Simulation summary

Al1 Bi2 In1 in I-42d
functional: hybrid DFT (HSE06)
theoretical gap between filled and empty levels: 0.108 eV

Hf2Zr2TiN5 in I4mm, neutral Hf vacancy (site 1 of 2), 50-atom cell
functional: DFT (r2SCAN)
density of states within about 0.4 eV of the Fermi level: 0.324 states/eV per atom

Ba2 Sn1 Te3(11-20) in P-3m1, t_film = 11.9 Å
functional: HISS+SOC
theoretical smallest direct gap: 1.473 eV

Cr1 Mn2 Ni1 in P4/mmm, vanadium substituting for chromium, 1-in-8 replacement
functional: DFT (r2SCAN)
remark: doubtful: it includes the strain energy of another functional's geometry
substitution energy: -0.89 eV

Cu11 Sb3 in Pm
functional: DFT (r2SCAN)
lattice constant a: 4.865 Å
lattice constant b: 4.213 Å
lattice constant c: 9.875 Å

Ni4 Pt7(100) in P-1, t_film = 13.6 Å
functional: BEEF-vdW
work function: 5.48 eV

ScZnIn2, (001) film, about 7 Å thick ({0001} on the underlying hexagonal axes), with Mg for the outermost In
functional: DFT (PBEsol)
mean distance to the nearest neighbour: 2.908 Å
height between the outermost atoms: 5.153 Å
distance from a replaced site to the nearest atom of the rest of the film: 2.976 Å

MgAgCuIn in F-43m, Au substituting for In, 1 in 8
functional: DFT (r2SCAN)
remark: doubtful: the cell may not be fully relaxed
lattice constant a: 6.483 Å
change in volume per atom: -1.167 %

iron dititanate (FeTi2O5) in Cmcm, (001) surface, t_film = 15.0 Å
functional: DFT (PBEsol)
largest spin moment on one atom: 3.437 μB

La1 Li3 Nb4 O12 in Im-3, Zr_Nb, 1-in-8 replacement
functional: DFT (PBEsol)
substitution energy: -2.00 eV

Pd3 Pt3 Rh1(0001) in R-3, t_film = 9.0 Å
functional: DFT (r2SCAN)
surface energy: 1.69 J/m²

Hf1 Mo4 Ta5(101) in P4/mmm, t_film = 9.5 Å
functional: r2SCAN+SOC
work function: 3.74 eV